HSE run on orthorhombic InS (space group Pnnm) finished: calculated electronic band gap = 2.53 eV [expt.: band gap = 1.9 eV (orthorhombic)]
strained cells' stresses (r2SCAN+rVV10) run on rhombohedral BiGeTe3 (space group R-3), temperature: 900, carriers: holes, doping: 19 finished: longitudinal modulus C_L as entered in AMSET = 43 GPa
r²SCAN run on orthorhombic ReMn2CuSi5 (space group Imm2) finished: V/N = 11.8 A^3/atom
r²SCAN run on cubic BeAl2O4 (space group Fd-3m), temperature: 300 finished: c-axis lattice thermal conductivity at 300 K from the Boltzmann transport equation with r2SCAN = 35.06 W/m-K [expt.: BeAl2O4 (Pnma): thermal conductivity = 23 W/(m K) (single crystal, undoped)]
r²SCAN run on tetragonal Li21Cr6Mn2Si16H2F17 (space group I4/mmm), (001) facet finished: γ_surf = 1.47 J m-2
Boltzmann equation in r2SCAN+rVV10, with Lu's mass set to 45 run on trigonal Lu2O2Se (space group P-3m1), temperature: 300, mass of: Lu, mass: 45.0 finished: Tr(κ_ph)/3 at T = 300 K from the phonon Boltzmann equation at the r2SCAN level, with one atomic species assigned a different mass = 17.05 W/m-K, r2SCAN Boltzmann-transport lattice thermal conductivity κ_l along the best-conducting direction at 300 K after mass substitution on one element = 18.43 W/m-K, r2SCAN BTE phonon thermal conductivity κ_ph in the direction of poorest heat conduction at 300 K, with one element assigned a different mass = 14.31 W/m-K, κ_L,max/κ_L,min at 300 K (r²SCAN, BTE, mass of one element modified) = 1.29, isotopically pure average lattice thermal conductivity at 300 K (r2SCAN, BTE, one element's mass changed) = 17.84 W/m-K, mean fractional linewidth ⟨Γ/ω⟩ at T = 300 K from the phonon BTE (r2SCAN, one element assigned a different mass) = 0.86 %
r2SCAN+rVV10 run on trigonal Ga3Mo4Se10S (space group P321), NSP calculation finished: D_calc = 5.82 g/cc, cohesion energy = 4.25 eV per atom
HSE06+D3 run on tetragonal (SF3)(BF4) (space group I-42m) finished: calculated E_g^dir = 7.94 eV, D_calc = 1.54 g/cc, decomposition energy ΔE_d (compound minus competing phases) = 13 meV/atom
r²SCAN run on orthorhombic MgSnAsP (space group I212121) finished: net spin moment = 0.00 Bohr magnetons per atom
evGW0 run on orthorhombic ZnAl2GeN4 (space group Pmn21) finished: calculated electronic band gap = 5.09 eV
r2SCAN+rVV10 run on monoclinic BaSn3S4 (space group Pm) finished: V/N = 26.4 A^3/atom
r²SCAN run on hexagonal CaY2Cu15 (space group P6/mmm) finished: net spin moment = 0.00 Bohr magnetons per atom
r²SCAN run on orthorhombic Li3MgHf12N16 (space group Amm2) finished: reflectance difference between polarizations at 633 nm = 8 points, average interband ε_2 from 800 to 2500 nm = 9.2, average 700–1350 nm optical absorption per particle volume for a small spherical nanoparticle in water = 13.2 μm² per μm³, average 400–700 nm optical absorption per particle volume for a small spherical nanoparticle in water = 26.0 μm² per μm³
HSE run on Ge3Si (space group P-4m2) finished: calculated E_g^dir = 1.18 eV, bandgap calculated with spin–orbit coupling (SOC) = 0.81 eV, D_calc = 4.61 g/cc, decomposition energy ΔE_d (compound minus competing phases) = 11 meV/atom
HSE run on orthorhombic ZnAlNOF6 (space group Pnma) finished: calculated E_g^dir = 4.36 eV
r2SCAN+rVV10 run on Sr2LaY2Se4I2 (space group R-3m) finished: V/N = 30.2 A^3/atom
Boltzmann equation in r2SCAN run on cubic La2O3 (space group Ia-3), temperature: 300 finished: average lattice thermal conductivity at 300 K from the Boltzmann transport equation with r2SCAN = 6.47 W/m-K, r2SCAN phonon thermal conductivity κ_ph in the direction of poorest heat conduction at 300 K = 6.50 W/m-K, lattice thermal conductivity anisotropy ratio κ_max/κ_min at 300 K (BTE, r2SCAN) = 1.00, average frequency-normalised phonon linewidth at 300 K (Boltzmann transport, r2SCAN) = 2.30 %, Wigner coherence term as a fraction of the total lattice thermal conductivity at 300 K (r2SCAN, Boltzmann transport) = 12.00 %
r²SCAN run on orthorhombic BaTaNbSe4 (space group Pbcm), temperature: 300 finished: c-axis lattice thermal conductivity at 300 K from the Boltzmann transport equation with r2SCAN = 4.31 W/m-K
r2SCAN+rVV10 run on tetragonal Tl2InGaTe4 (space group P42/mcm) finished: modulus of rigidity (G) = 16 GPa, modulus of elasticity in tension = 41 GPa
r²SCAN run on AlBS3 (space group P63) finished: calculated electronic band gap = 3.22 eV
r²SCAN run on monoclinic AgPtAuO4 (space group P2/m) finished: modulus of rigidity (G) = 26 GPa, modulus of elasticity in tension = 65 GPa
HSE run on hexagonal WAl2C2 (space group P63/mmc) finished: V/N = 11.2 A^3/atom
r2SCAN+rVV10 run on stannite Cu2CdSnS4 (space group I-42m), (001) surface finished: valence band maximum below the vacuum level = 5.16 eV
r2SCANh run on NbNOF6 (space group P-1) finished: formation enthalpy = -2.46 eV per atom
strained cells' levels (r2SCAN, without spin-orbit coupling) run on Cu2BeGeS4 (space group I-42m) finished: hole deformation potential Ξ_h = 1.6 eV
r²SCAN run on cubic RbK3PbGe3 (space group P-43n) finished: formation enthalpy = -0.30 eV per atom
r²SCAN run on MgZnSi2As4 (space group I-4), (102) surface finished: γ_surf = 0.76 J m-2
r²SCAN run on trigonal KSrAg2Sb2 (space group P-3m1) finished: room-temperature resistivity = 19.1 μΩ·cm
r²SCAN run on orthorhombic LiCaSb (space group Pnma), (100) facet finished: γ_surf = 0.77 J m-2
r²SCAN run on tetragonal HgGa2SiAs4 (space group I-4) finished: modulus of rigidity (G) = 40 GPa, modulus of elasticity in tension = 101 GPa
r2SCAN+rVV10 run on Al9Sb7Te3 (space group Imm2) finished: formation enthalpy = -0.29 eV per atom
Boltzmann equation in PET-MAD, on a structure that the potential relaxed and DFT didn't run on delafossite CuInO2, temperature: 300, grain: 50 finished: proportion of lattice thermal conductivity due to interband phonon tunnelling at 300 K (Boltzmann transport, machine-learned interatomic potential) = 1.00 %, relative contribution of four-phonon processes to the scattering of heat-carrying modes at 300 K, from the Boltzmann transport equation with a machine-learned potential = 7.0 %, mean free path above which phonons carry half of the heat at 300 K (Boltzmann transport, machine-learned potential) = 68.4 nm, lattice thermal conductivity along the a axis at 300 K from the Boltzmann transport equation with a machine learning interatomic potential = 14.73 W/m-K, lattice contribution to the thermal conductivity along b at 300 K (Boltzmann transport, ML interatomic potential) = 14.73 W/m-K, MLIP-based BTE lattice thermal conductivity along c at 300 K = 25.13 W/m-K